DFT results

## MoO2Cl2 on GaN(10-10) with OH on all top Ga sites and H on all top N sites, one per site, coverage 1.01 per nm², intact
ωB97M-V//r2SCAN+rVV10 results
remark: not checked against measurements
Ead (negative values indicate attraction to the surface): -1.81 eV

## MoF6 on the clean Ti-terminated TiN(111) surface, coverage 1.08 per nm², intact
r2SCAN+rVV10 results
remark: this method missed its lab check; the slab's magnetism is unchecked; the slab's magnetism is probably much exaggerated; at best metastable, as a reacted form is lower in r2SCAN+rVV10
Ead (negative values indicate attraction to the surface): -4.54 eV

## Al(CH3CH(CH2)CH3)3 adsorbed on Al-terminated RuAl(100) precovered with 1.9 tmm per nm², 1.61 nm² cell, tmm: trimethylenemethane
r2SCAN+rVV10//rev-vdW-DF2 results
remark: the same calculation in rev-vdW-DF2 missed its lab check on clean surfaces
adsorption energy, with more negative values meaning stronger binding: -0.96 eV

## GaEt3 adsorbed on fluorinated bixbyite Y2O3(111), with 3.1 bridging F per nm², coverage 0.52 per nm², intact
r2SCAN+rVV10 results
remark: not checked against measurements
Ead (negative values indicate attraction to the surface): -1.98 eV

## Si3H8 on Ru/Si-terminated RuSi(110) (CsCl type) with 14.4 Si/nm² precoverage, 0.97 nm² cell
RPBE//rev-vdW-DF2 results
remark: the same calculation in rev-vdW-DF2 missed its lab check on clean surfaces
adsorption energy, with more negative values meaning stronger binding: 0.29 eV

## Si2H6 adsorbed on Si-terminated tetragonal MoSi2(112) precovered with 3.6 (Cp) per nm², 1.65 nm² cell
r2SCAN+rVV10//rev-vdW-DF2 results
remark: the same calculation in rev-vdW-DF2 missed its lab check on clean surfaces; the search may have missed a lower arrangement of the layer
adsorption energy, with more negative values meaning stronger binding: -0.33 eV

## Si2Cl6 adsorbed on Ni/Si-terminated NiSi(111) precovered with 1.9 acac per nm², 1.54 nm² cell, acac: acetylacetonate
rev-vdW-DF2 results
remark: this method missed its lab check on clean surfaces
adsorption energy, with more negative values meaning stronger binding: -0.63 eV

## SiF4 on the fully Si–Cl terminated Si(111) surface, coverage 0.87 per nm², intact
rev-vdW-DF2//r2SCAN+rVV10 results
remark: not checked against measurements
Ead (negative values indicate attraction to the surface): -0.14 eV

## Al(C2H5)Cl2 adsorbed on Al/Cu-terminated η2-CuAl(001) (axes b < c < a)
optB88-vdW//rev-vdW-DF2 results
remark: the same calculation in rev-vdW-DF2 missed its lab check
adsorption energy, with more negative values meaning stronger binding: -2.22 eV
ΔE_form (ref. Al(s), CH4(g), HCl(g), H2(g)): -3.23 eV

## PF3 adsorbed on Si-terminated MnP-type RhSi(011) (axes b < a < c) precovered with 15.2 Si per nm², 1.58 nm² cell
RPBE//rev-vdW-DF2 results
remark: the same calculation in rev-vdW-DF2 missed its lab check on clean surfaces
adsorption energy, with more negative values meaning stronger binding: 0.18 eV

## Al(CH3)2Cl on the CH3O-modified Al3Ta(110) slab (aluminum termination, initial CH3O surface density 8.6 per nm²), 1.4 nm² cell
rev-vdW-DF2 results
remark: this method missed its lab check on clean surfaces; an adsorbed state may be short-lived; the layer has a lower arrangement that the search missed
adsorption energy, with more negative values meaning stronger binding: -0.48 eV

## Al(NMe2)3 adsorbed on bare monoclinic ZrO2(-111), coverage 0.75 per nm², intact
ωB97M-V//r2SCAN+rVV10 results
remark: not checked against measurements; counts from the monomer, though the vapour can be largely dimers
Ead (negative values indicate attraction to the surface): -4.23 eV

## SiHCl3 adsorbed on Co/Si-terminated CoSi(100) precovered with 4.3 PF3 per nm², 1.17 nm² cell
rev-vdW-DF2 results
remark: this method missed its lab check on clean surfaces; an adsorbed state may be short-lived
adsorption energy, with more negative values meaning stronger binding: -0.65 eV

## MoCl5 on the 2×1 reconstructed Ge(100) surface terminated by one Cl per dimer atom, coverage 0.78 per nm², intact
ωB97M-V//r2SCAN+rVV10 results
remark: not checked against measurements
Ead (negative values indicate attraction to the surface): -0.44 eV

## (CH3)2NNH2 on the (0001) surface of ruthenium precovered with 2.0 CH2CHCHCH2 species per nm², 1.02 nm² cell
rev-vdW-DF2 results
remark: this method missed its lab check on clean surfaces
adsorption energy, with more negative values meaning stronger binding: -1.20 eV
coverage-induced change in adsorption energy from the clean surface (positive if weaker): 0.61 eV

## SiH3(NMe2) adsorbed on fluorinated wurtzite ZnO(0001), with 5.6 bridging F per nm², coverage 0.92 per nm², intact
ωB97M-V//r2SCAN+rVV10 results
remark: not checked against measurements; the slab has an unscreened polarization field; a bond of the surface opens
Ead (negative values indicate attraction to the surface): -1.60 eV

## SiH3Br adsorbed on Sc/Si-terminated ScSi(010) (axes c < a < b)
RPBE//rev-vdW-DF2 results
remark: the same calculation in rev-vdW-DF2 missed its lab check; some starts fell apart, so it may be short-lived
adsorption energy, with more negative values meaning stronger binding: -0.94 eV
E_f [SiH4(g)/HBr(g)/H2(g) reference]: -1.62 eV

## Cl adatom on Si-terminated Mo3Si(110) at an Si precoverage of 8.9 nm⁻², 1.35 nm² cell
r2SCAN+rVV10//rev-vdW-DF2 results
remark: the same calculation in rev-vdW-DF2 missed its lab check on clean surfaces
adsorption energy, with more negative values meaning stronger binding: -3.67 eV
coverage-induced change in adsorption energy from the clean surface (positive if weaker): -0.32 eV

## N2H4 on Cl/Mo(321) at an Cl precoverage of 7.2 atoms/nm², 1.11 nm² cell
rev-vdW-DF2 results
remark: this method missed its lab check on clean surfaces
adsorption energy, with more negative values meaning stronger binding: -1.79 eV
coverage-induced change in adsorption energy from the clean surface (positive if weaker): 0.08 eV

## CHF3 on the bare GaAs(110) surface, coverage 0.74 per nm², intact
ωB97M-V//r2SCAN+rVV10 results
remark: the same calculation in r2SCAN+rVV10 missed its lab check
Ead (negative values indicate attraction to the surface): -0.32 eV

## EtOH adsorbed on β-Si3N4(10-10) with 4.5 NH2 and 4.5 NH per nm², coverage 0.76 per nm², intact
ωB97M-V//r2SCAN+rVV10 results
remark: not checked against measurements
Ead (negative values indicate attraction to the surface): -0.74 eV

## CHCCHCO adsorbed on Rh(100)
optB88-vdW//rev-vdW-DF2 results
remark: the same calculation in rev-vdW-DF2 missed its lab check
adsorption energy, with more negative values meaning stronger binding: -4.32 eV
E_f [CH4(g)/H2O(g)/H2(g) reference]: 4.11 eV

## SiF4 adsorbed on silicon-terminated PtSi(011) (lattice axes b < a < c) with a precoverage of 10.1 Si per nm², 1.58 nm² cell
optB88-vdW//rev-vdW-DF2 results
remark: the same calculation in rev-vdW-DF2 missed its lab check on clean surfaces
adsorption energy, with more negative values meaning stronger binding: -0.32 eV
coverage-induced change in adsorption energy from the clean surface (positive if weaker): -0.02 eV

## Al(hfac)I2 adsorbed on Al/Cu-terminated θ-CuAl2(101), hfac: hexafluoroacetylacetonate
r2SCAN+rVV10//rev-vdW-DF2 results
remark: the same calculation in rev-vdW-DF2 missed its lab check; some starts fell apart, so it may be short-lived
adsorption energy, with more negative values meaning stronger binding: -2.07 eV
formation energy from Al(s), HI(g), H2O(g), CH4(g), HF(g) and H2(g): 4.61 eV